Computed values

LC-ωPBE-D3(BJ)/SMD//B3LYP-D4 predicts that the SiHF₂(SiH₃) + H₂O₂ reaction yielding SiHF₂(OSiH₃) + H₂O in water (1 M undissociated species in pure water, implicit solvent only) (remark: checked against only a few measurements) has a ΔG_rxn at 25 °C of -540.4 kJ mol⁻¹. ωB97M-V/C-PCM//B3LYP-D4 gives Si(CH₃)₃(NHSi(OH)₃) + H₂O → Si(CH₃)₃(NH₂) + Si(OH)₄ (in water) (1 M undissociated species in pure water, implicit solvent only) (remark: checked against only a few measurements) a ΔG_rxn at 25 °C of -41.3 kJ mol⁻¹. r2SCAN-D4/SMD//B3LYP-D4 predicts that the aqueous reaction H3PO4 + Sc(OH)2(NHSc(OH)2(H2O))(H2O) → Sc(OH)2(OP(O)(OH)2)(H2O) + Sc(OH)2(NH2)(H2O) (1 M undissociated species in pure water, implicit solvent only) (remark: checked against only a few measurements) has a ΔG_rxn at 25 °C of -105.3 kJ mol⁻¹. PBE0-D3(BJ)/SMD//B3LYP-D4 predicts that the HF + GeF(GeH₃)₃ reaction yielding GeF₂(GeH₃)₂ + GeH₄ in water (1 M undissociated species in pure water, implicit solvent only) (remark: checked against only a few measurements; the continuum hydrates HF too weakly) has a ΔG_rxn at 25 °C of -26.5 kJ mol⁻¹. DLPNO-CCSD(T)/CBS//B3LYP-D4 plus ωB97M-V/SMD solvation predicts that the aqueous reaction HF + SiH(OH)2(SiH3) → SiF(OH)2(SiH3) + H2 (undissociated molecules at 1 mol/L in pure water, no explicit solvent) (remark: checked against only a few measurements; the continuum hydrates HF too weakly) has a ΔG_rxn at 25 °C of -125.4 kJ mol⁻¹. r2SCAN-D4/SMD//B3LYP-D4 gives the process H₂O₂ + Sn(OH)₃(OGa(OH)₂(H₂O)) → Sn(OH)₃(OOH) + Ga(OH)₃(H₂O) in the aqueous phase (1 M undissociated species in pure water, implicit solvent only) (remark: checked against only a few measurements) a ΔG_rxn at 25 °C of 17.4 kJ mol⁻¹. DLPNO-CCSD(T)/CBS//B3LYP-D4 plus ωB97M-V/SMD solvation gives the H₃PO₄ + GeH₂(GeH₃)₂ reaction yielding P(O)(OH)₂(OGeH₂GeH₃) + GeH₄ in water (1 M undissociated species in pure water, implicit solvent only) (remark: checked against only a few measurements) a ΔG_rxn at 25 °C of -0.8 kJ mol⁻¹. ωB97M-V/SMD//B3LYP-D4 gives the aqueous reaction CH3C(O)OOH + H13FSi9 (SMILES F[Si]12[SiH2][SiH]3[SiH2][SiH]([SiH2][SiH]1[SiH2]3)[SiH2]2) → CH3COOH + H13FOSi9 (SMILES F[Si]12O[SiH]3[SiH2][SiH]([SiH2][SiH]([SiH2]3)[SiH2]1)[SiH2]2) (1 M undissociated species in pure water, implicit solvent only) (remark: checked against only a few measurements) a ΔG_rxn at 25 °C of -509.9 kJ mol⁻¹ and a reaction electronic energy of -517.6 kJ mol⁻¹. LC-ωPBE-D3(BJ)/SMD//B3LYP-D4 predicts that the HF + GeH₂(SiH₃)₂ reaction yielding GeH₂F(SiH₃) + SiH₄ in water (1 M undissociated species in pure water, implicit solvent only) (remark: checked against only a few measurements; the continuum hydrates HF too weakly) has a ΔG_rxn at 25 °C of -25.3 kJ mol⁻¹. ωB97M-V/C-PCM//B3LYP-D4 gives the aqueous reaction H2O + Sc(OH)2(OScF(OH)(H2O))(H2O) → ScF(OH)2(H2O) + Sc(OH)3(H2O) (undissociated molecules at 1 mol/L in pure water, no explicit solvent) (remark: checked against only a few measurements) a ΔG_rxn at 25 °C of 42.6 kJ mol⁻¹. r2SCAN-D4/SMD//B3LYP-D4 gives the aqueous reaction H3PO4 + Y(OH)2(OYCl2(H2O))(H2O) → YCl2(OP(O)(OH)2)(H2O) + Y(OH)3(H2O) (undissociated molecules at 1 mol/L in pure water, no explicit solvent) (remark: checked against only a few measurements) a ΔG_rxn at 25 °C of -4.2 kJ mol⁻¹. DLPNO-CCSD(T)/CBS//B3LYP-D4 plus ωB97M-V/SMD solvation gives the aqueous reaction H2O2 + SiF(OH)(SiH3)2 → H2O + SiF(OH)(SiH3)(OSiH3) (undissociated molecules at 1 mol/L in pure water, no explicit solvent) (remark: checked against only a few measurements) a ΔG_rxn at 25 °C of -557.9 kJ mol⁻¹. DLPNO-CCSD(T)/CBS//B3LYP-D4 plus ωB97M-V/SMD solvation gives the process HF + Zr(OH)₃(OZr(OH)₃) → ZrF(OH)₃ + Zr(OH)₄ in the aqueous phase (1 M undissociated species in pure water, implicit solvent only) (remark: checked against only a few measurements; the continuum hydrates HF too weakly) a ΔG_rxn at 25 °C of -39.8 kJ mol⁻¹. ωB97M-V/C-PCM//B3LYP-D4 gives the aqueous reaction H2O2 + Si(OH)(OSiH3)3 → H2O + Si(OOH)(OSiH3)3 (undissociated molecules at 1 mol/L in pure water, no explicit solvent) (remark: checked against only a few measurements) a ΔG_rxn at 25 °C of 23.7 kJ mol⁻¹. r2SCAN-D4/SMD//B3LYP-D4 gives the HF + Si(NH₂)₃(NHSiF₃) reaction yielding SiF₃(NH₂) + SiF(NH₂)₃ in water (1 M undissociated species in pure water, implicit solvent only) (remark: checked against only a few measurements; the continuum hydrates HF too weakly) a ΔG_rxn at 25 °C of -87.7 kJ mol⁻¹. ωB97M-V/C-PCM//B3LYP-D4 gives the aqueous reaction HF + SiH(OSiH3)3 → SiHF(OSiH3)2 + SiH3(OH) (undissociated molecules at 1 mol/L in pure water, no explicit solvent) (remark: checked against only a few measurements) a ΔG_rxn at 25 °C of -24.7 kJ mol⁻¹. ωB97M-V/C-PCM//B3LYP-D4 predicts that the process H₂O + Zr(OH)₃(OZrF(OH)₂) → ZrF(OH)₃ + Zr(OH)₄ in the aqueous phase (1 M undissociated species in pure water, implicit solvent only) (remark: checked against only a few measurements) has a ΔG_rxn at 25 °C of 0.3 kJ mol⁻¹. ωB97M-V/SMD//B3LYP-D4 predicts that the aqueous reaction H3PO4 + Si(OH)3(OSiF2(OSi(OH)3)) → SiF2(OSi(OH)3)(OP(O)(OH)2) + Si(OH)4 (1 M undissociated species in pure water, implicit solvent only) (remark: checked against only a few measurements) has a ΔG_rxn at 25 °C of 15.6 kJ mol⁻¹ and a reaction electronic energy of 21.2 kJ mol⁻¹. r2SCAN-D4/SMD//B3LYP-D4 gives the S(O)₂(OH)(OOH) + SiH(SiH₃)₃ reaction yielding H₂SO₄ + SiH(SiH₃)₂(OSiH₃) in water (1 M undissociated species in pure water, implicit solvent only) (remark: checked against only a few measurements) a ΔG_rxn at 25 °C of -479.2 kJ mol⁻¹. LC-ωPBE-D3(BJ)/SMD//B3LYP-D4 gives the CH₃C(O)OOH + SiF(OH)₂(SiH₃) reaction yielding CH₃COOH + SiF(OH)₂(OSiH₃) in water (1 M undissociated species in pure water, implicit solvent only) (remark: checked against only a few measurements) a ΔG_rxn at 25 °C of -537.0 kJ mol⁻¹. LC-ωPBE-D3(BJ)/SMD//B3LYP-D4 gives the solution-phase reaction H₂O₂ + Y(OH)₂(OSi(OH)₃)(H₂O) → Y(OH)₂(OOH)(H₂O) + Si(OH)₄ (H2O solvent) (1 M undissociated species in pure water, implicit solvent only) (remark: checked against only a few measurements) a ΔG_rxn at 25 °C of 14.7 kJ mol⁻¹. ωB97M-V/C-PCM//B3LYP-D4 predicts that the Si(NH₂)₂(NHSiH₃)₂ + H₃PO₄ reaction leading to SiH₃(NH₂) + Si(NH₂)₂(NHSiH₃)(OP(O)(OH)₂) in an aqueous medium (1 M undissociated species in pure water, implicit solvent only) (remark: checked against only a few measurements) has a ΔG_rxn at 25 °C of -59.1 kJ mol⁻¹. DLPNO-CCSD(T)/CBS//B3LYP-D4 plus ωB97M-V/SMD solvation gives the aqueous reaction H2O2 + Ge(OH)3(SnH3) → H2O + Ge(OH)3(OSnH3) (undissociated molecules at 1 mol/L in pure water, no explicit solvent) (remark: checked against only a few measurements) a ΔG_rxn at 25 °C of -367.2 kJ mol⁻¹. PBE0-D3(BJ)/SMD//B3LYP-D4 gives the aqueous reaction H3PO4 + Ge(OH)3(NHGe(OH)3) → P(O)(OH)2(OGe(OH)3) + Ge(OH)3(NH2) (1 M undissociated species in pure water, implicit solvent only) (remark: checked against only a few measurements) a ΔG_rxn at 25 °C of -14.6 kJ mol⁻¹.